DFT results

KLiIrCl6 in P312
functional: PBEsol
volume: 26.0 Å³ per atom